{"formula": "In2GaNSb2", "sg": "P3m1", "xc": "r2SCAN", "average volume per atom [Å^3/atom]": 25.9}
{"formula": "Cu2HOCl", "sg": "P4mm", "xc": "rVV10", "average volume per atom [Å^3/atom]": 13.7}